{"formula": "RhLaP", "sg": "P6₃/mmc, #194", "case": "point defect Se_P, site fraction 1/8", "xc": "PBEsol", "mean density of states in a window of roughly ±0.4 eV centred on EF [states/eV per atom]": 0.705}
{"formula": "Au3Cu8", "sg": "C2/m", "case": "neutral Cu vacancy (site 3 of 4), 33-atom cell", "xc": "PBEsol", "mean density of states in a window of roughly ±0.4 eV centred on EF [states/eV per atom]": 0.311}
{"formula": "Al₅NiTi", "sg": "P4/mmm, #123", "case": "point defect Pt_Ni, site fraction 1/4", "xc": "r²SCAN", "mean density of states in a window of roughly ±0.4 eV centred on EF [states/eV per atom]": 0.436}
{"formula": "Hf₂YCa₃As₆", "sg": "C2/m, #12", "case": "point defect V_Ca⁰ (site 2 of 2), supercell of 36 atoms", "xc": "HSE12s", "mean density of states in a window of roughly ±0.4 eV centred on EF [states/eV per atom]": 0.317}
{"formula": "In₆P₂As₃Sb", "sg": "P3m1, #156", "xc": "r²SCAN-L", "mean density of states in a window of roughly ±0.4 eV centred on EF [states/eV per atom]": 0.471}
{"formula": "Sn₃Au", "sg": "C2, #5", "case": "point defect Auᵢ⁰, supercell of 32 atoms", "xc": "GAM", "mean density of states in a window of roughly ±0.4 eV centred on EF [states/eV per atom]": 0.424}
{"formula": "Cu₄AuPd₂", "sg": "Cmcm, #63", "xc": "MS-B86bl", "mean density of states in a window of roughly ±0.4 eV centred on EF [states/eV per atom]": 0.346}
{"formula": "MnCeSi", "sg": "P4/nmm, #129", "xc": "HSE12s", "mean density of states in a window of roughly ±0.4 eV centred on EF [states/eV per atom]": 0.726}
{"formula": "W2Mo2Ir3Pt", "sg": "Pmm2", "xc": "r²SCAN+rVV10", "mean density of states in a window of roughly ±0.4 eV centred on EF [states/eV per atom]": 0.539}
{"formula": "Ca2Ga2Al5", "sg": "P4/mmm", "xc": "MS2", "mean density of states in a window of roughly ±0.4 eV centred on EF [states/eV per atom]": 0.323}
{"formula": "ordered In₁.₅Al₁.₅NAs₂", "sg": "P3m1, #156", "case": "point defect V_In⁰ (next to 4 As), supercell of 36 atoms", "xc": "r²SCAN+SOC", "mean density of states in a window of roughly ±0.4 eV centred on EF [states/eV per atom]": 0.210}
{"formula": "NiRuScSi₂", "sg": "I4̄m2, #119", "xc": "OFR2", "mean density of states in a window of roughly ±0.4 eV centred on EF [states/eV per atom]": 0.473}
{"formula": "nickel diphosphide", "sg": "Pnnm, #58", "xc": "r²SCAN+rVV10", "mean density of states in a window of roughly ±0.4 eV centred on EF [states/eV per atom]": 0.217}
{"formula": "Al₉CoRuMo", "sg": "R3, #146", "xc": "PBEsol", "mean density of states in a window of roughly ±0.4 eV centred on EF [states/eV per atom]": 0.383, "spin polarization near EF [%]": -33.54, "highest spin magnetic moment among all atomic sites [μB]": 0.949}
{"formula": "InAu₃Sc₄", "sg": "R3̄m, #166", "xc": "PBEsol", "mean density of states in a window of roughly ±0.4 eV centred on EF [states/eV per atom]": 0.851}
{"formula": "Ag9In5", "sg": "P3m1", "case": "Al substituting for In (site 2 of 5), 20% Al", "xc": "HSE06", "mean density of states in a window of roughly ±0.4 eV centred on EF [states/eV per atom]": 0.315}
{"formula": "Ni₆GeTe₂", "sg": "I4mm, #107", "case": "point defect Se_Te (8-fold site), site fraction 1/8", "xc": "EV93", "mean density of states in a window of roughly ±0.4 eV centred on EF [states/eV per atom]": 0.687}
{"formula": "GaCa₃O", "sg": "Pm3̄m, #221", "case": "point defect Si_Ga, site fraction 1/7", "xc": "r²SCAN", "mean density of states in a window of roughly ±0.4 eV centred on EF [states/eV per atom]": 0.488}
{"formula": "GaIn₃NAs₃", "sg": "P1, #1", "case": "point defect Si_Ga, site fraction 1/4", "xc": "r²SCAN-L", "mean density of states in a window of roughly ±0.4 eV centred on EF [states/eV per atom]": 0.105}
{"formula": "WV", "sg": "Pm3̄m, #221", "case": "point defect Bᵢ⁰, supercell of 32 atoms", "xc": "WC", "mean density of states in a window of roughly ±0.4 eV centred on EF [states/eV per atom]": 0.803}
{"formula": "ordered MoVS₃.₅Se₀.₅", "sg": "P1, #1", "xc": "r²SCAN+D3(BJ)", "mean density of states in a window of roughly ±0.4 eV centred on EF [states/eV per atom]": 0.514}
{"formula": "W₃TaSe₅Te₃", "sg": "P3m1, #156", "case": "point defect Seᵢ⁰, supercell of 48 atoms", "xc": "HSE06", "remark": "doubtful: the cells may differ in a second way, such as a distortion that only some of them made, so their differences needn't come from the stated change", "mean density of states in a window of roughly ±0.4 eV centred on EF [states/eV per atom]": 0.261}
{"formula": "SnCuRhMg", "sg": "F4̄3m, #216", "case": "point defect In_Sn, 12.5% In doping", "xc": "PBEsol", "mean density of states in a window of roughly ±0.4 eV centred on EF [states/eV per atom]": 0.416}
{"formula": "Mn4Pt2CuAg", "sg": "C222", "xc": "r²SCAN+rVV10", "remark": "not the ground state", "mean density of states in a window of roughly ±0.4 eV centred on EF [states/eV per atom]": 0.414, "spin polarization near EF [%]": -32.68, "highest spin magnetic moment among all atomic sites [μB]": 4.136}
{"formula": "Hf₂Sc₃N₄", "sg": "C2/m, #12", "case": "point defect F_N (next to 3 Hf and 3 Sc), site fraction 1/12", "xc": "optPBE-vdW", "mean density of states in a window of roughly ±0.4 eV centred on EF [states/eV per atom]": 0.352}
{"formula": "ZnAgPd₂", "sg": "Fm3̄m, #225", "case": "point defect Pt_Pd, site fraction 1/16", "xc": "MS1", "mean density of states in a window of roughly ±0.4 eV centred on EF [states/eV per atom]": 0.225}
{"formula": "Au₇Pd", "sg": "Fm3̄m, #225", "case": "point defect Ag_Au (next to 12 Au), 14.3% Ag doping", "xc": "HSE06", "mean density of states in a window of roughly ±0.4 eV centred on EF [states/eV per atom]": 0.254}
{"formula": "AuPt₃Sr₂Si₄", "sg": "P4̄m2, #115", "case": "point defect Pt_Au⁰, supercell of 40 atoms", "xc": "r²SCAN+SOC", "mean density of states in a window of roughly ±0.4 eV centred on EF [states/eV per atom]": 0.405}
{"formula": "MoV₂Si", "sg": "Ama2, #40", "case": "point defect v_Mo⁰, supercell of 32 atoms", "xc": "SCAN+rVV10", "mean density of states in a window of roughly ±0.4 eV centred on EF [states/eV per atom]": 0.722}
{"formula": "GaBaP₂O₈", "sg": "C2/m, #12", "xc": "N12", "mean density of states in a window of roughly ±0.4 eV centred on EF [states/eV per atom]": 0.731}
{"formula": "coldwellite (Ag₂Pd₃S)", "case": "point defect Ag_Pd⁰, supercell of 24 atoms", "xc": "PBEsol", "mean density of states in a window of roughly ±0.4 eV centred on EF [states/eV per atom]": 0.340}
{"formula": "Pt2S3", "sg": "R-3m", "xc": "LDA", "mean density of states in a window of roughly ±0.4 eV centred on EF [states/eV per atom]": 0.266}